First-principles data

compound  symmetry  system  functional  remark  result
SbNbTe4  #31  atomically thin sheet, 1 ML  PBE+D3(BJ)  -  ΔH_f 0.0 eV/atom
WGeSi  #123  -  PBEsol  -  volume per atom 14 Å^3/atom
SnSiO4  #5  -  PBE+D3(BJ)  -  directional harmonic mean hole mass ⟨1/m_h*⟩⁻¹ 4.277 m_0
Sc3In2N5(010)  #71  4.6 Å thin film  PBE  -  theoretical minimum direct band gap 1.399 eV
CrFe4(100)  #12  17.2 Å thin film  MEAM (force field)  -  E_surf 2.4 J/m^2
FeCo2(001)  #139  5.3 Å thin film  PBEsol  -  mean nearest-neighbor separation 2.462 angstrom; film thickness (nucleus to nucleus) 3.491 angstrom; minimum distance between any two atoms 2.462 angstrom
α-hafnium nitride bromide  -  V_Br[0] defect, 24 atoms per supercell, pure elements as reference  LDA  doubtful: it includes the strain energy of another functional's geometry  ΔE_f 4.3 eV
ZrV3  Fm-3m  -  PBEsol  doubtful: it includes the strain energy of another functional's geometry  ΔH_f 0.2 eV/atom
TiPO4 (titanium(III) phosphate)  #63  Ge_P defect, 16.7% Ge doping  SCAN  -  N(E) within ~0.4 eV of E_F 0.148 states/eV per atom
jervisite (NaScSi2O6)  -  (001) facet, 7.7 Å thin film  PBEsol  -  valence band maximum below the vacuum level 5.6 eV
TiW3Te6S2  -  atomically thin sheet  r2SCAN  doubtful: it includes the strain energy of another functional's geometry  mixing enthalpy ΔH_mix with respect to W2Te3S and Ti2Te3S in the same 2D structure 25.81 meV atom⁻¹
Ga5InN6  #146  Zn_Ga defect (site 2 of 3), 20% Zn doping  HSEsol  -  theoretical ε(lowest unoccupied) − ε(highest occupied) 0.000 eV
YAlO3  R32  N substituting for O (next to 2 Al and 2 Y), 2.38% N  r2SCAN  -  cell spin magnetic moment 1 μB; largest on-site spin moment 0.591 μB
K2NaLiAu4S4  #44  -  PBE  -  ΔH_f -0.7 eV/atom
SnZnTe2  #160  atomically thin sheet, 1 ML  PBE+D3(BJ)  doubtful  valence band maximum below the vacuum level 5.6 eV
Ba4Cl5F3  #6  -  SevenNet-0 (machine-learned potential)  -  ΔH_f -3.1 eV/atom
W4MoS10  #8  atomically thin sheet, 1 ML  PBE+D3(BJ)  -  ΔH_f -0.9 eV/atom
K2Te  Fm-3m  -  GW (G0W0 from PBE)  -  theoretical energy band gap 3.6 eV
InAlPSb  #160  -  HSE06@PBE  -  theoretical energy band gap 0.7 eV
Ru5Pt(010)  #59  6.4 Å thin film  r2SCAN  -  work function 5.3 eV
IrNiGeSi  Pmc21  (010) surface, 5.9 Å film  rev-vdW-DF2  doubtful  N(E) within ~0.2 eV of E_F 0.559 states/eV per atom
Mg2CdZnO4(11-20)  #160  4.7 Å thin film  vdW-DF  -  EA 4.0 eV
ScNi2  #227  -  revTPSS  -  N(E) within ~0.4 eV of E_F 0.786 states/eV per atom
CePrH6  P4/mmm  -  r2SCAN  -  largest on-site spin moment 2.088 μB